Calculated properties

LDA run on MnTe2 (space group Cmcm), neutral Te interstitial, 24-atom cell finished: electronic DOS in a window of about ±0.4 eV centered on the Fermi energy = 0.512 states/eV per atom, spin polarization ratio near the Fermi energy = 2.93 %, net spin magnetic moment per cell = 2.095 Bohr magnetons, maximum atom-resolved spin moment = 3.215 Bohr magnetons
r²SCAN run on SrSi₂ (space group P3̄m1) finished: electronic DOS in a window of about ±0.4 eV centered on the Fermi energy = 0.183 states/eV per atom, G_VRH = 42.97 GPa, polycrystalline Young's modulus (Hill) = 104.6 GPa, C11 = 144.5 GPa, C12 = 41.68 GPa, C13 = 29.42 GPa
HSE06 run on Zn₄Pd₂Pt₃ (space group P3̄m1) finished: electronic DOS in a window of about ±0.4 eV centered on the Fermi energy = 0.230 states/eV per atom
N12 run on GaZn₃Pt₄Ca₂ (space group P4̄m2), Vac_{Zn}× (4-fold site), 30-atom cell finished: electronic DOS in a window of about ±0.4 eV centered on the Fermi energy = 0.323 states/eV per atom
r²SCAN run on ZnCo₃Sc₄ (space group P4/mmm), In_{Zn}, 1 in 4 finished: electronic DOS in a window of about ±0.4 eV centered on the Fermi energy = 0.501 states/eV per atom, spin polarization ratio near the Fermi energy = 16.27 %, maximum atom-resolved spin moment = 1.290 Bohr magnetons
HSE06 run on Ba5Ge2Bi (space group Fmmm), Si substituting for Ge, 1 in 8 finished: electronic DOS in a window of about ±0.4 eV centered on the Fermi energy = 0.357 states/eV per atom
r²SCAN run on GeSi₈C₃ (space group Pmm2), Vac_{C}× (next to 2 C), 48-atom cell finished: electronic DOS in a window of about ±0.4 eV centered on the Fermi energy = 0.242 states/eV per atom
HSE06 run on LaIr2Ge (space group I41/amd), Si substituting for Ge, 25% Si finished: electronic DOS in a window of about ±0.4 eV centered on the Fermi energy = 0.285 states/eV per atom
vdW-DF3-opt1 run on Ga₂Hf₈C₃N₃ (space group P3̄m1) finished: electronic DOS in a window of about ±0.4 eV centered on the Fermi energy = 0.242 states/eV per atom
r²SCAN run on Ni₃Pt₅Fe₂ (space group P4/mmm), Ir_{Pt} (site 2 of 3), 10% Ir finished: electronic DOS in a window of about ±0.4 eV centered on the Fermi energy = 0.893 states/eV per atom, spin polarization ratio near the Fermi energy = -54.86 %, net spin magnetic moment per cell = 22.47 Bohr magnetons, maximum atom-resolved spin moment = 3.301 Bohr magnetons
LDA run on Ga₃PSb₂ (space group P3m1), Ge_{Ga} (next to 1 P and 3 Sb), 8.33% Ge finished: electronic DOS in a window of about ±0.4 eV centered on the Fermi energy = 0.181 states/eV per atom
PBEsol run on NbRu2Al (space group Fm-3m), Mo substituting for Al, 1 in 8 finished: electronic DOS in a window of about ±0.4 eV centered on the Fermi energy = 0.328 states/eV per atom